Simulation summary

At the DFT-r2SCAN level, In3GaAs4 (R3m) (-0.8% biaxial strain in the (0001) plane) (remark: without LO-TO splitting) shows a highest phonon wavenumber at q = 0 (without LO–TO splitting) of 255 1/cm.

According to DFT-PBEsol, intermetallic YCd<sub>3</sub> (No. 225) (at 3 GPa) (remark: without LO-TO splitting) has a highest phonon wavenumber at q = 0 (without LO–TO splitting) of 173 1/cm.

At the MACE-MPA-0 (machine-learned potential) level, the strontium niobium titanium oxide Sr<sub>2</sub>NbTiO<sub>6</sub> (No. 123) (remark: without LO-TO splitting) shows a highest phonon wavenumber at q = 0 (without LO–TO splitting) of 562 1/cm.

At the MACE-MPA-0 (machine-learned potential) level, Cd<sub>2</sub>AsCl (No. 156) (+2% uniaxial strain along [0001], other dimensions held) (remark: doubtful: it relaxed to a cell whose proportions differ from the given one's by over 8%; without LO-TO splitting) shows a highest phonon wavenumber at q = 0 (without LO–TO splitting) of 204 1/cm.

At the DFT-r2SCAN level, a free-standing 2D crystal of boron nitride (+2.4% uniaxial strain along a shortest lattice vector) (remark: without LO-TO splitting) shows a highest phonon wavenumber at q = 0 (without LO–TO splitting) of 1340 1/cm.

According to PBE+D3(BJ), the magnesium zinc chloride Mg<sub>2</sub>ZnCl<sub>6</sub> (No. 12) (+2% biaxial strain in the (100) plane) (remark: without LO-TO splitting) has a highest phonon wavenumber at q = 0 (without LO–TO splitting) of 324 1/cm.

According to PET-OMat-S (machine-learned potential), intermetallic MoRu (No. 187) (remark: without LO-TO splitting) has a highest phonon wavenumber at q = 0 (without LO–TO splitting) of 171 1/cm.

According to PET-OMat-S (machine-learned potential), Mg<sub>2</sub>SeTe (No. 160) (remark: without LO-TO splitting) has a highest phonon wavenumber at q = 0 (without LO–TO splitting) of 287 1/cm.

According to PET-OMAD-S (machine-learned potential), intermetallic AuPdSn<sub>2</sub> (No. 164) (remark: without LO-TO splitting) has a highest phonon wavenumber at q = 0 (without LO–TO splitting) of 192 1/cm.

At the DFT (LDA) level, NaCl-type cesium hydride (remark: without LO-TO splitting) shows a highest phonon wavenumber at q = 0 (without LO–TO splitting) of 451 1/cm.

According to MACE-MPA-0 (machine-learned potential), Ru<sub>2</sub>GeSi (No. 4) (remark: without LO-TO splitting) has a highest phonon wavenumber at q = 0 (without LO–TO splitting) of 409 1/cm.

At the DFT-r2SCAN level, the zirconium selenide ZrSe (No. 194) (on the lattice of ZrTe) (remark: without LO-TO splitting) shows a highest phonon wavenumber at q = 0 (without LO–TO splitting) of 136 1/cm.

At the PBE+D3 level, Li<sub>4</sub>PH (No. 88) (remark: without LO-TO splitting) shows a highest phonon wavenumber at q = 0 (without LO–TO splitting) of 1005 1/cm.

According to DFT-PBEsol, cubic potassium tantalate (+2.4% biaxial strain in the (111) plane, other dimensions held) (remark: doubtful; without LO-TO splitting) has a highest phonon wavenumber at q = 0 (without LO–TO splitting) of 482 1/cm. When unstrained KTaO3 (cubic perovskite, Pm-3m) is measured, the highest zone-centre phonon is 838 cm⁻¹ (295 K, infrared reflectance).

According to PBE+D3(BJ), Ba2AgSb (Fm-3m) (+1% biaxial strain in the (110) plane) (remark: without LO-TO splitting) has a highest phonon wavenumber at q = 0 (without LO–TO splitting) of 97 1/cm.

According to CHGNet 0.3.0 (machine-learned potential), the zirconium beryllium silicide ZrBeSi (No. 194) (+1.5% biaxial strain in the (10-10) plane) (remark: without LO-TO splitting) has a highest phonon wavenumber at q = 0 (without LO–TO splitting) of 502 1/cm.